First-principles data

Cu2PbO2 [C2/c] / r²SCAN+rVV10 / theoretical density 8.31 g/cm³ / energy relative to competing phases 15 meV per atom / cohesive energy 4.22 eV/atom
NiCaF6 [R-3] / r²SCAN / theoretical density 3.46 g/cm³ / energy relative to competing phases -95 meV per atom / cohesive energy 4.18 eV/atom